Simulation summary

[r²SCAN] GaN (P6₃mc), Na_i at the threading screw dislocation (b = c), [0001] Burgers vector, [0001] line, energetically preferred core among those found, defect–defect distance along the line 10.4 Å: d_min(Na–X) in bulk, X = any neighboring atom, charge state +1 = 2.13 Å, Löwdin atomic charge on Na in the bulk (q = +1) = 0.87 e